Simulation summary

Within harmonic transition-state theory on RPBE//rev-vdW-DF2, the elementary step cyclo[CCCHCHCHCH]* + O* -> cyclo[CCCCHCHCH]* + OH* on the Mo(321) surface (remark: the barrier may be too low, as DFT didn't follow the whole path) is found to have a log₁₀(k1/s⁻¹), forward step, per site with θ = 1 for each adsorbed reactant, T = 200 °C of -6.1, a log₁₀(k1/s⁻¹), forward step, per site with θ = 1 for each adsorbed reactant, T = 300 °C of -2.8, a log₁₀(k1/s⁻¹), forward step, per site with θ = 1 for each adsorbed reactant, T = 400 °C of -0.6 and a log10 of the backward rate constant in site⁻¹ s⁻¹ at 300 °C and unit coverages of 2.2.

Within harmonic transition-state theory on r²SCAN+rVV10//rev-vdW-DF2, *RuO(C6H6) → *Ru(C6H6) + *O over Ru(10-11) (remark: the same calculation in rev-vdW-DF2 missed its lab check on barriers; close to its periodic image, so may depend on the cell's size) is found to have a log10(kf/s⁻¹) at 200 °C of 8.7, a log10(kf/s⁻¹) at 300 °C of 9.5, a log10(kf/s⁻¹) at 400 °C of 10.0 and a log10 of the backward rate constant in site⁻¹ s⁻¹ at 300 °C and unit coverages of 6.9.

*CH3CO → *CH3C + *O over Rh(211) was studied in harmonic transition-state theory on rev-vdW-DF2 (remark: this method missed its lab check on barriers), where its log10(kf/s⁻¹) at 200 °C equals 2.6, its log10(kf/s⁻¹) at 300 °C equals 4.1, its log10(kf/s⁻¹) at 400 °C equals 5.2 and its log10 of the backward rate constant in site⁻¹ s⁻¹ at 300 °C and unit coverages equals 2.7.

*CCHCH(O)CHC → *CCHCHCHC + *O over Ir(111) was studied in harmonic transition-state theory on r²SCAN+rVV10//rev-vdW-DF2 (remark: the same calculation in rev-vdW-DF2 missed its lab check on barriers), where its log10(kf/s⁻¹) at 200 °C equals 6.4, its log10(kf/s⁻¹) at 300 °C equals 7.6, its log10(kf/s⁻¹) at 400 °C equals 8.5 and its log10 of the backward rate constant in site⁻¹ s⁻¹ at 300 °C and unit coverages equals -0.2.